Formula & Symmetry & Functional & Remark & Energy relative to the composition-weighted average of MgCl₂ and CaCl₂ in their P3̄m1 forms [meV per atom] \\
\hline
Ca₃MgCl₈ & C2/m, #12 & PBE+D3 & doubtful: it includes the strain energy of another functional's geometry & 15.43 \\